the aqueous oxidation of the Si-Si bond of SiH2(SiH3)-SiH3 (a cluster model of silicon) by H2SO5, 3 further explicit waters, etchant at 1 mol/L, its parts already together, one-step oxidation
functional: r2SCAN-D4/SMD//B3LYP-D4
remark: this method missed its lab check
Gibbs free energy barrier at 25 °C (largest rise from the reactants or any preceding minimum): 82.4 kJ/mol
log10 of the pseudo-first-order Eyring rate constant per bond in s⁻¹ at 25 °C and 1 mol/L preassociated etchant: -1.6

the aqueous cleavage of the Si-O bond of Si(OH)3-OSiH3 (a cluster model of SiO2) by water, 3 further explicit waters, in pure water, associative path
functional: r2SCAN-D4/SMD//B3LYP-D4
remark: this method missed its lab check
Gibbs free energy barrier at 25 °C (largest rise from the reactants or any preceding minimum): 72.7 kJ/mol
common logarithm of the transition-state theory (TST) rate per bond per second in pure water at 25 °C: 0.0